Simulation summary

| crystal | symmetry | system | method | remark | result |
|---|---|---|---|---|---|
| In2CuLa | - | (001) thin film, thickness ≈ 11 Å, indices referred to the ordered cell, Cd substituted for the outermost In | DFT-LDA | - | near-Fermi-level density of states (DOS, window half-width ≈ 0.2 eV) 0.674 states/eV per atom |
| WRu2Si | - | (110) film, about 8 Å thick (on the ordered crystal's own axes) | HISS | - | near-Fermi-level density of states (DOS, window half-width ≈ 0.2 eV) 0.331 states/eV per atom |
| ZnCuAuRh(1 1 0) surface | F-43m, No. 216 | 6.4 Å thick | r²SCAN | - | E_surf 1.5 J m⁻² |
| BaIn2Te4 | Cccm | P substituting for Te (site 1 of 2), 1 in 16 | r²SCAN | - | total spin magnetic moment of the cell 1 μ_B; maximum atom-resolved spin moment 0.514 μ_B |
| RuCoPbO6 | P312 | neutral O vacancy, 27-atom cell | r²SCAN | - | near-Fermi-level density of states (DOS, window half-width ≈ 0.4 eV) 0.322 states/eV per atom; spin polarisation of the electronic states near the Fermi level 48.73 % |
| Zr2N2Te | P63/mmc | - | r²SCAN | - | near-Fermi-level density of states (DOS, window half-width ≈ 0.4 eV) 0.092 states/eV per atom |
| PtVB(0 0 1) surface | Cmcm, No. 63 | 7.3 Å thick | GGA-PBEsol | - | WF 4.6 eV |
| ordered ZnS0.75Te0.25(11-20) surface | R3m, No. 160 | 3.9 Å thick | HSE | - | ionization energy 6.5 eV |
| Sc2Co2Si | C2/c | - | MACE-MPA-0 (machine-learned potential) | - | atomic volume 15 Å^3/atom |
| MgNiSi | Pnma | (010) surface, 9.9 Å film | HSE12s | doubtful: it includes the strain energy of another functional's geometry | E_surf 1.5 J m⁻² |
| Sn3InCuAu | P3m1, No. 156 | neutral Au vacancy (next to 1 Au, 1 In and 6 Sn), 36-atom cell, chemical potentials of the pure elements | vdW-DF3-opt2 | doubtful: it includes the strain energy of another functional's geometry | ΔE_f 0.5 eV |
| BiInO2 | R-3m, No. 166 | Pb-for-In substitution, 1/7 substitution | optB88-vdW | - | near-Fermi-level density of states (DOS, window half-width ≈ 0.4 eV) 0.134 states/eV per atom |